First-principles data

At the r²SCAN+rVV10 level, T-lanthanum cuprate (I4/mmm) shows a net spin moment of 0.00 μB/atom.
At the r2SCAN level, oP10-chromium tetraboride shows a net spin moment of 0.00 μB/atom.
According to r2SCAN, Zr5Ir3N (P63/mcm) has a net spin moment of 0.00 μB/atom.
At the HSE06 level, Mg2GaSbO6 (R3) shows a net spin moment of 0.00 μB/atom.
At the PBEsol level, YMg5Pt (P4/mmm) shows a net spin moment of 0.00 μB/atom.
According to r²SCAN+rVV10, Ba2SbI (P63/mmc) has a net spin moment of 0.00 μB/atom.
According to r2SCAN, ThTc3C (Pm-3m) has a net spin moment of 0.00 μB/atom.
According to r2SCAN, WNiB2 (Pmma) has a net spin moment of 0.00 μB/atom.
At the r2SCAN level, CaCuSb (P-62m) shows a net spin moment of 0.00 μB/atom.
According to r2SCAN, RbB3O5 (P212121) has a net spin moment of 0.00 μB/atom.
According to r2SCAN, W2O3N2 (Pmmn) has a net spin moment of 0.00 μB/atom.
At the r²SCAN+rVV10 level, Cd(OH)Br (P3m1) shows a net spin moment of 0.00 μB/atom.
According to r²SCAN+rVV10, PrRhSn (P-62m) (remark: 4f moments left out) has a net spin moment of 0.00 μB/atom.
According to r²SCAN+rVV10, CsHgCl3 (P4/mmm) has a net spin moment of 0.00 μB/atom.
According to r²SCAN+rVV10, CaAuAs (P6_3/mmc) has a net spin moment of 0.00 μB/atom.
At the r2SCAN level, Ba2OsH6 (Fm-3m) shows a net spin moment of 0.00 μB/atom.
At the r²SCAN+rVV10 level, Y3GePo2 (P-3m1) shows a net spin moment of 0.00 μB/atom.
At the r²SCAN+rVV10 level, Ba2La2N3Br (R-3m) shows a net spin moment of 0.00 μB/atom.
At the r2SCAN level, Na3RhSi (P-6m2) shows a net spin moment of 0.00 μB/atom.
At the r²SCAN+rVV10 level, Pb3O2(CO3) (Pnma) shows a net spin moment of 0.00 μB/atom.
According to r²SCAN+rVV10, potassium hydrosulfide (R3m) has a net spin moment of 0.00 μB/atom.
According to r2SCAN, Li6BeGeSi (P-6m2) has a net spin moment of 0.00 μB/atom.
According to r2SCAN, Pd4SiTe (P4/mmm) has a net spin moment of 0.00 μB/atom.
According to r2SCAN, NaPtSi3 (I4mm) has a net spin moment of 0.00 μB/atom.
According to vdW-DF-cx, NbSCl (F-43m) has a net spin moment of 0.00 μB/atom.
At the r2SCAN level, ZrNbSi (I4/mmm) shows a net spin moment of 0.00 μB/atom.
At the r2SCAN level, LuSeF (Pnma) shows a net spin moment of 0.00 μB/atom.
According to r2SCAN, LiNbF6 (R-3) has a net spin moment of 0.00 μB/atom.
According to PBEsol, YSbTe (I4/mmm) has a net spin moment of 0.00 μB/atom.
At the r2SCAN level, BeB2 (P63/mmc) shows a net spin moment of 0.00 μB/atom.
At the HSE06 level, metaboric acid (Pmn2_1) shows a net spin moment of 0.00 μB/atom.
At the r2SCAN level, Ti6BeTe2 (P-62m) shows a net spin moment of 0.00 μB/atom.